{"formula": "4H-silicon carbide", "case": "arsenic-on-silicon substitution, 4H polytype, quasi-cubic (k) Si site, charge +1", "xc": "r2SCAN + T-matrix", "remark": "not checked against measurements; the defect's scattering is probably a little low; a weak resonance can come from the cell's size", "phonon-scattering resonance frequency f_res [THz]": 6.5}
{"formula": "wurtzite aluminum nitride", "case": "hydrogen-on-nitrogen substitution, charge -1, 1 unpaired electron, H relaxed off the site, like an interstitial beside a vacancy", "xc": "PBEsol (partly with r2SCAN force constants) + T-matrix", "remark": "not checked against measurements; the defect's scattering is probably a little low; a weak resonance can come from the cell's size; leaves out scattering by the defect's spin or reorientation; the change in the bonds probably reaches beyond the atoms calculated; from a small supercell, whose images affect the defect strongly", "phonon-scattering resonance frequency f_res [THz]": 3.3}